Na₂CuPd₂O₆ in C2/m, no. 12 was studied in DFT-r2SCAN, where its calculated lowest direct bandgap equals 0.74 eV.

KCoUTe₃ in Cmcm, no. 63 was studied in r2SCAN+rVV10, where its atomic volume equals 31.6 Å³/atom.